First-principles data

With DFT (LDA), we obtain for a neutral antimony vacancy defect (VSb) in K₄Ag₂SbBi (Amm2) (32-site supercell) (remark: doubtful) a net spin moment of the cell of 0.322 μB and a largest spin moment on one atom of 0.028 μB.

With DFT-r2SCAN, we obtain for ordered InAs₀.₂Sb₀.₈ (Imm2) a lattice constant a of 4.583 Å, a lattice constant b of 22.88 Å, a lattice constant c of 6.448 Å, a density of 5.579 g/cm³, a mean distance to the nearest neighbour of 2.765 Å and a shortest distance between two atoms of 2.660 Å.

Calculations on Ag substituting for Au (3-fold site) in Y3Au4Si4 (Immm) (12.5% Ag) with AM05 yield a density of states within about 0.4 eV of the Fermi level of 0.385 states/eV per atom.

Calculations on a KYTe₂(101̄0) slab (R3̄m) (5.1 Å thick film) with DFT-PBEsol yield a surface energy of 0.6 J/m².

With DFT-r2SCAN, we obtain for gold on the nickel site (AuNi) (site 2 of 3) in Ni₅Al (Cmmm) (substitution level 1/30) a lattice constant a of 3.548 Å, a lattice constant b of 10.60 Å, a lattice constant c of 3.518 Å, a mean distance from the doped site to its 12 nearest neighbours of 2.562 Å and a change in volume per atom of 1.942 %.

With DFT-PBEsol, we obtain for Ni₆BSn₂ (Fm3̄m) an energy of formation of -0.3 eV per atom.

Calculations on a Nb₂Se(100) slab (C2/m) (20.8 Å thick film) with vdW-DF-cx yield a work function of 3.8 eV.

With r2SCAN+D3(BJ), we obtain for an Ag₄SiSe₄(010) slab (Cm) (4.4 Å thick film) a work function of 5.4 eV.

Calculations on Ru substituting for Fe in Fe2Si3 (P-3m1) (1 in 18) with DFT-HSE06 yield a substitution energy of -1.4 eV.

With HSE12s, we obtain for a Cr₂AlC(112̄0) slab (R3̄m) (4.2 Å thick film) a density of states within about 0.2 eV of the Fermi level of 0.311 states/eV per atom, a spin polarisation near the Fermi level of 35.13 % and a largest spin moment on one atom of 3.091 μB.

With N12, we obtain for a Sc₆RuGe₂(101̄0) slab (P6̄2m) (12.5 Å thick film) a density of states within about 0.2 eV of the Fermi level of 0.955 states/eV per atom.

Calculations on a neutral Se interstitial in Hg2SeTe (R3m) (32-atom cell) with DFT-r2SCAN yield a largest shift of a host atom of 1.335 Å.

Calculations on Na substituting for Li (site 1 of 2) in Li2BeSiTe4 (I-4) (1 in 8) with PET-OMat-S+D3(BJ) (machine-learned potential) yield a substitution energy of 0.6 eV.

Calculations on the (100) surface of TiCoGe (Pnma) (6.1 Å film) with BEEF-vdW yield a work function of 3.4 eV.

Calculations on Cd2Hg2Zn4Se7S (Pm) with DFT-PBEsol yield a mean distance from S to its 4 nearest neighbours of 2.472 Å and a mean distance from Se to its 4 nearest neighbours of 2.543 Å.

With HSE06@PBE, we obtain for PbSnTe₂ (Amm2) a calculated smallest direct gap of 1.044 eV.